Simulation summary

Task: estimate the transition-state theory on HSE06-D3(BJ)//r2SCAN+rVV10 (no better than guessing on published processes) result for the initial uptake of SiHCl3 with no inhibitor on Si0.5Ge0.5(100)-(2×1), with one Cl on each dimer atom versus amorphous SiO2 with 4.1 OH per nm² (precursor at 10 Pa) (remark: r2SCAN+rVV10 missed its lab check on sticking probabilities; first steps on ideal surfaces, not a film's selectivity; one patch of a glass that a learned potential made; the limits are for a further step that takes 1 s or no time; the slab has a lower form; this approach missed its lab check on selectivity; uptake on Cl-terminated SiGe may be too low).
Answer: lower limit of [log10 R_uptake(Cl-terminated SiGe) − log10 R_uptake(SiO2)] at 400 °C -19.5, lower limit of [log10 R_uptake(Cl-terminated SiGe) − log10 R_uptake(SiO2)] at 500 °C -18.5, lower limit of [log10 R_uptake(Cl-terminated SiGe) − log10 R_uptake(SiO2)] at 600 °C -17.7, upper bound of the log10 uptake rate on chlorine-terminated SiGe relative to SiO2 at 400 °C -8.1, upper bound of the log10 uptake rate on chlorine-terminated SiGe relative to SiO2 at 500 °C -6.9 and upper bound of the log10 uptake rate on chlorine-terminated SiGe relative to SiO2 at 600 °C -5.9